Calculated properties

RPBE at r2SCAN's lattice gives the Si(Hf)-Va(O) complex in HfZrO₄ (Pc, #7) (polar orthorhombic phase, alternating Hf and Zr (001) planes, 0 charge state, 3-fold coordinated O site, C1 symmetry) (remark: the structure may be metastable in r2SCAN) a ⟨d(Si–O)⟩ over 2 O neighbors of the defect Si of 1.719 Å.
HSE06 at r2SCAN's lattice predicts that the Si(Al)-Va(Al) complex in θ-Al₂O₃ (C_2h-symmetric defect with net charge -2) has a ⟨d(Si–O)⟩ over 2 O neighbors of the defect Si of 1.739 Å.